With the study of adsorption in HSE06+D4 (starting from r²SCAN+rVV10's structures), we obtain for the (10-10) TlIn7P8 surface in #156 an adsorption energy of O by HSE06+D4 of 0.95 eV.
With r²SCAN, we obtain for Sc2NiCu3 in #166 a density of 6.53 g/cm³, an energy above competing phases of 28 meV/atom, a cohesive energy of 4.34 eV/atom and a states at Fermi level of 0.65 per eV per atom.
Calculations on the (041) YZr2N surface in #65 with r²SCAN yield a surface energy of 1.64 J/m2.
With r²SCAN, we obtain for Mg2Pt3Bi in P4/nmm an energy of formation of -0.64 eV/atom.
Calculations on Hf11Al3B16 in #187 with r²SCAN yield a shear modulus of 164 GPa and a Young's modulus of 385 GPa.
With r²SCAN, we obtain for WMoB8 in #187 an energy of formation of -0.25 eV/atom.
Calculations on the (100) surface of rutile SnO2 in P42/mnm with the study of adsorption in HSE06+D4 (starting from r²SCAN+rVV10's structures) yield an adsorption energy of CO by HSE06+D4 of -0.55 eV.
Calculations on Ag2Ga2SeS3 in #5 with r²SCAN yield a net moment of 0.00 μB/atom.
With r²SCAN, we obtain for Pb3Y4F18 in #217 a calculated least direct gap of 5.92 eV.
With HSE, we obtain for NiNbO3 in #2 a calculated least direct gap of 1.50 eV and a calculated band gap with spin-orbit coupling of 1.45 eV.
Calculations on TiTaAl2 in #123 with OFR2 yield a volume of 16.0 Å³/atom.
With r²SCAN+rVV10, we obtain for the (102) Mg3HgSe4 surface in #121 a surface energy of 0.55 J/m2.